gas-phase silyl group transfer between NbCl5 and SiH2Cl2 producing Nb(SiHCl2)Cl4 and HCl / transition-state theory with Eckart tunneling on ωB97M-V//ωB97X-D3(BJ) (remark: not checked against measurements) / log10 of the reaction probability per collision (100 °C, high-pressure limit) -23.5 / log10 of the reaction probability per collision (200 °C, high-pressure limit) -19.6 / log10 of the reaction probability per collision (300 °C, high-pressure limit) -17.1 / log10 of the reaction probability per collision (400 °C, high-pressure limit) -15.3
CH3CCCCH* dissociation to CH2CCCCH* + H* at the (110) surface of molybdenum / r2SCAN+rVV10//rev-vdW-DF2 (remark: not checked against measurements) / reaction energy (each species adsorbed separately) 0.02 eV
reaction Ru(dmbd)(CO)3* → Ru(CO)3* + dmbd* on Ru(0001) precovered with 3.8 NH per nm², 1.59 nm² cell, dmbd: 2,3-dimethylbutadiene / RPBE//rev-vdW-DF2 (remark: a lower path may have been missed; only an estimate, as no saddle converged) / activation barrier from the adsorbed reactant 1.77 eV / energy of the transition state relative to the gas-phase reactant 1.68 eV
Si-I, Sn–N defect pair (SnSi–NSi), charge 0, spin 1/2, about C3v symmetry, nucleus: Si with 4 Si at 2.35 to 2.37 Å, 7.63 Å from the atom with the most spin, mean of 3 alike / HSE06 / net spin on the atom (in its Voronoi cell) 0.005 electrons / net s spin on the atom (in its PAW sphere) 0.001 electrons / net p spin on the atom (in its PAW sphere) 0.001 electrons
m-HfO2, N–Ti defect pair (N_i–Ti_Hf), in its lowest form at each charge / r²SCAN (remark: not checked against measurements) / lowest principal value of the elastic dipole (positive if it expands the crystal) (charge +1, Fermi level at the valence band top) -7.5 eV / middle principal value of the elastic dipole (positive if it expands the crystal) (charge +1, Fermi level at the valence band top) -0.7 eV / highest principal value of the elastic dipole (positive if it expands the crystal) (charge +1, Fermi level at the valence band top) 1.9 eV
amorphous In-Ga-Zn-O (In:Ga:Zn = 1:2:1), O atom (bonded to 3 Ga at 1.84 to 1.93 Å) (the higher in coupling of 2 such), defect-free, quenched sample 3 / r²SCAN (remark: such values missed their lab check; a learned potential made the glass) / quadrupole coupling C_Q of ¹⁷O 5.90 MHz / field-gradient asymmetry η 0.45
amorphous Ga2O3 (a-Ga2O3), Ga atom (bonded to 4 O; 3.39 Å from the defect) at interstitial H (charge +1; as a hydroxyl; nearest metals Ga at 2.4 Å, Ga at 2.6 Å, Ga at 2.6 Å, Ga at 3.1 Å and Ga at 3.4 Å) / HSE06 on r2SCAN geometries (remark: such values missed their lab check; a learned potential made the glass; includes a lasting rearrangement of the glass) / quadrupole coupling C_Q of ⁷¹Ga 28.2 MHz
bare Cu(111), O atom (bonded to H and O) of intact adsorbed H2O2, coverage 1.14 per nm² / r2SCAN ΔSCF on r2SCAN+rVV10 geometries (remark: not checked against measurements; at best metastable, as a reacted form is lower) / core-level O 1s binding-energy shift (relative to O bonded to H and O in gaseous H2O2, after adding the adsorbate-free surface's work function) -3.96 eV / initial-state part of the O 1s shift (relative to O bonded to H and O in gaseous H2O2, after adding the adsorbate-free surface's work function) 0.68 eV / final-state (screening) part of the O 1s shift (relative to O bonded to H and O in gaseous H2O2, after adding the adsorbate-free surface's work function) -4.64 eV
one Li atom on free-standing monolayer 1H-WS2 with one W vacancy / rev-vdW-DF2 on r2SCAN+rVV10 geometries (remark: not checked against measurements; leaving the opening costs more) / barrier to pass through the sheet from its deepest site 0.73 eV
La-doped polar orthorhombic Hf0.5Zr0.5O2 (Pca2₁) with La on 6.25% of cation sites and charge-compensating vacancies on 1.56% of O sites, clamped to the polar phase's (001) plane at +3% biaxial strain, in its own lowest orientation, one quasi-random Hf15Zr15La2O63 cell / PBEsol (remark: not checked against measurements) / shortest edge of the pseudocubic cell 4.974 Å / middle edge of the pseudocubic cell 5.212 Å / longest edge of the pseudocubic cell 5.429 Å
reaction (Cp)* → cyclo[CCHCHCHCH]* + H* on Si-terminated C54-TiSi2(111) / RPBE//rev-vdW-DF2 (remark: not checked against measurements; the surface itself rearranges) / reaction energy (each species adsorbed separately) 0.45 eV
gaseous AlF2(NMe2) / r2SCAN+rVV10 / dimerisation energy (per dimer, negative if bound) -3.12 eV
InAs (F-43m) with Ge on 6.25% of the As sites (1.1×10²¹ cm⁻³), periodic array of neutral dopants, at the undoped r2SCAN+rVV10 lattice, no spin-orbit coupling / TASK on r2SCAN geometries (remark: the same calculation in HSE06 missed its lab check) / rise of the absorption edge 0.485 eV / optical effective mass of the holes 0.466 m_e / unscreened plasma energy 1.81 eV
amorphous InGaZnO4 of low density (4.75 g/cm³), In atom (with a share of the trapped electrons; neighbours O at 2.11, 2.13 and 2.21 Å; nearest metal Zn at 2.53 Å; 1.99 Å from the defect) at an O vacancy (charge 0; the missing O was bonded to 1 In and 2 Zn; nearest metals In at 2.0 Å, Zn at 2.2 Å, Zn at 2.6 Å, Ga at 3.1 Å and Ga at 3.3 Å) / HSE06 ΔSCF on r2SCAN geometries (remark: not checked against measurements; a learned potential made the glass; includes a lasting rearrangement of the glass) / core-level In 3d binding-energy shift (relative to its element's mean in the defect-free film) -0.33 eV
the aqueous cleavage of the Zn-O bond of Zn(OH)(H2O)2-OIn(OH)2(H2O) (a cluster model of an oxide of In, Ga, Zn or Sn, such as IGZO or ITO) by HF2⁻, 3 further explicit waters, etchant at 1 mol/L, a path on which the metal first binds the new group / ωB97M-V/SMD//B3LYP-D4 (remark: this method missed its lab check; includes the metal's uptake of water; the metal may hold too few waters; forms with a further bridge, which can be much lower, were left out) / Gibbs energy of the product complex relative to the separated reactants (25 °C) -5.8 kJ/mol
face-centered cubic Ir, Vac_Ir-mediated Mn_Ir diffusion, path: the lowest for long-range travel / r²SCAN (remark: a rival form or path lies close; the same calculation in PBEsol missed its lab check) / migration volume (positive if pressure raises the barrier) 2.3 Å³ / slope of the migration barrier with tensile biaxial strain in the (111) plane (minimum over orientations) -140 meV/% / slope of the migration barrier with tensile biaxial strain in the (111) plane (maximum over orientations) -49 meV/% / slope of the migration barrier with tensile strain under uniaxial stress along [100] (minimum over orientations) -153 meV/% / slope of the migration barrier with tensile strain under uniaxial stress along [100] (maximum over orientations) 40 meV/%